Computed values

We ran DFT-PBE on monoclinic Ga₄ScYN₆ in Cm, #8 ((001) in-plane biaxial strain of -2.4%) and found that its volume is 12.8 A^3/atom.
We ran rigid-ion Morse (force field) on orthorhombic GeSi₂O₆ in C222, #21 (uniaxially strained by +0.8% along [001]) and found that its volume is 14.9 A^3/atom.
When an atomically thin sheet of MoSTe is calculated with DFT-r2SCAN (remark: doubtful), the E_vac − E_CBM is 5.28 eV.
We ran DFT-HSE06 on trigonal TiSiC₂ in P3m1, #156 (in the NbSiC₂ lattice) and found that its calculated min. direct gap is 2.186 eV.
We ran RPBE on MgTa2O6 in P-421m (remark: doubtful: it includes the strain energy of another functional's geometry) and found that its formation energy is -2.64 eV atom⁻¹.
We ran DFT-PBE on trigonal MoZrS₄ in P3m1, #156 and found that its calculated VBM–CBM gap is 0.00 eV.
We ran PET-OMat-S+D3(BJ) (machine-learned potential) on trigonal Mo₂Se₃Te in P3m1, #156 (ordered P3m1 structure with 15% unlike-atom pairs) and found that its volume is 20.8 A^3/atom.
We ran SevenNet-l3i5 (machine-learned potential) on NaPt2 in Fd-3m (on the lattice of NaAg2) (remark: without LO-TO splitting) and found that its top zone-centre optical mode is 125 1/cm.
We ran DFT-PBE on Zr3TaAl2C2 in P3m1 (-0.75% uniaxial strain along [0001]) and found that its volume is 16.5 A^3/atom.
When Janus SnSSe in P3m1 (-0.5% biaxial strain in the (0001) plane) is calculated with PBEsol+D3(BJ), the CBM effective mass is 0.27 mₑ.
We ran DFT-PBEsol on monoclinic GaCuLa₄O₈ in C2/m, #12 and found that its volume is 13.8 A^3/atom.
We ran PBE0@PBE on monoclinic K₃Rb₂Cl₅ in C2/m, #12 ((001) in-plane biaxial strain of +2%) and found that its calculated min. direct gap is 7.279 eV.